When neutral loss of CO on electron ionization of gaseous CoBr(CO)3 (products: CoBr(CO)2⁺ + CO + 2 e⁻) is calculated with B2GP-PLYP-D3(BJ)//ωB97X-D3(BJ) (remark: not checked against measurements; a ground state's spin is unsure), the thermodynamic threshold energy at 0 K is 10.08 eV.
When tricarbonyl(trimethylenemethane)ruthenium adsorbed on a full inhibitor layer of (dimethylamino)dimethyl(3,3,3-trifluoropropyl)silane (bound by SiMe2(C2H4CF3)(NMe2) + H* → SiC5H10F3* + C2H7N; 0.7 per nm²) on SiOCH, modeled as methylated amorphous SiO2 with 2.8 Si-CH3 and 1.4 OH per nm² (lateral cell area 1.45 nm², under 10 Pa of gas) is calculated with transition-state theory on r2SCAN+rVV10 (remark: not checked against measurements; one patch of a glass that a learned potential made; the slab may have a lower form; with estimated vibrations), the log10 of the equilibrium fractional coverage by the intact molecule at 250 °C, ignoring reactions is -8.7.
We ran DFT-PBEsol on Ti_2/MgO(100) (clean surface) (most stable configuration found, no reaction with the surface) (remark: the same calculation in r2SCAN+rVV10 missed its lab check) and found that its island binding energy per atom with respect to well-separated adatoms (> 0 if bound) is 1.04 eV, its adatom detachment energy (one atom, final state an isolated adatom) is 2.09 eV, its per-atom energy with the bulk metal as zero is 2.85 eV and its average energy per atom needed to remove all atoms of the cluster from the surface to vacuum as free atoms is 2.97 eV.
When an O atom (bonded to 3 Ga; 3.31 Å from the defect) at an O vacancy (charge +2; the missing O was bonded to 2 Ga and 2 Zn; nearest metals Ga at 2.2 Å, Ga at 2.4 Å, Zn at 2.5 Å, Zn at 2.7 Å and Ga at 3.0 Å) in amorphous Ga-Zn oxide (Ga:Zn = 5:1) is calculated with LAK on r2SCAN geometries (remark: such values missed their lab check; a learned potential made the glass; includes a lasting rearrangement of the glass), the ¹⁷O NMR quadrupolar coupling parameter C_Q is 5.44 MHz.
We ran r2SCAN+rVV10//rev-vdW-DF2 on SiH2Cl2(ads) → SiHCl2(ads) + H(ads) on TiSi(210) (Si termination, b < c < a setting) (remark: the same calculation in rev-vdW-DF2 missed its lab check; it probably has a faster way to split) and found that its activation barrier relative to the adsorbed reactant is 0.03 eV and its apparent activation barrier, referenced to the gas-phase reactant is -1.45 eV.
We ran DFT-PBEsol on Co_3/CH3–Si(111) (one CH3 on each top-layer Si atom) (most stable configuration found, no reaction with the surface) (remark: the same calculation in r2SCAN+rVV10 missed its lab check; an atom lies within the surface; may include a change of the surface itself; includes the cost of raising sunken adatoms to the surface; the flat form isn't level) and found that its island binding energy per atom with respect to well-separated adatoms (> 0 if bound) is 0.11 eV and its adatom detachment energy (one atom, final state an isolated adatom) is -0.24 eV.
When Se-site N (N_Se) in cristobalite-like GeSe2 [No. 122] is calculated with DFT-HSE06 (remark: a lower state may be missing; not checked against measurements), the emission FWHM at 300 K for electron capture in charge state 0 is 0.41 eV.
We ran PBEsol on rescaled r2SCAN geometries on F trapped at a vacancy in Ag [Fm-3m] (F next to 12 Ag) (remark: not checked against measurements; it has a very soft mode at the vacancy, so its vibrations are rough) and found that its vacancy trap binding energy for the fluorine interstitial (attraction positive, r2SCAN ZPVE included) is 1.64 eV.
We ran r2SCAN+rVV10 on (V, N)-codoped Hf0.5Zr0.5O2 in the antipolar Pbca structure (12.5% cation and 6.25% anion substitution, respectively) (fully relaxed, single Hf14Zr14V4O60N4 SQS) (remark: not checked against measurements) and found that its computed band gap E_g (counting any defect levels) is 2.4 eV.
When the SiCl + O⁺ + 2e⁻ channel in the electron ionization of gas-phase SiOCl is calculated with CCSD(T)//ωB97X-D3(BJ) (remark: not checked against measurements), the thermodynamic threshold energy at 0 K is 19.06 eV.
When an unsupported 6-cation-layer (001) slab cleaved from ferroelectric o-HfO2 (Pca21) (polar along c, 1×2 in-plane supercell, 2 ion pairs adsorbed (OH⁻ on the positive side, H⁺ on the negative side), 2 substitutional scandium on hafnium sites and 1 oxygen vacancy per 52 Å² supercell, dopants in the cation plane nearest the negative polar surface) is calculated with r2SCAN+rVV10 (remark: this method missed its lab check), the segregation energy from the film's middle (negative if favorable) is -0.423 eV per Sc.
When the surface reaction MoOCl4(ads) + SiI3(ads) → MoOCl3(ads) + SiClI3(ads) on Si-terminated Mo3Si(110) is calculated with harmonic transition-state theory on optB88-vdW//rev-vdW-DF2 (remark: the same calculation in rev-vdW-DF2 missed its lab check on barriers), the log10 of the forward rate constant in site⁻¹ s⁻¹ at 200 °C and unit coverages is 2.2, the log10 of the forward rate constant in site⁻¹ s⁻¹ at 300 °C and unit coverages is 4.1, the log10 of the forward rate constant in site⁻¹ s⁻¹ at 400 °C and unit coverages is 5.5 and the base-10 logarithm of the per-site reverse rate constant in s⁻¹ at 300 °C and unit coverages is 2.8.